{"compound": "InBiO₃", "space_group": "No. 148", "method": "SCAN0", "calculated band gap [eV]": 3.79}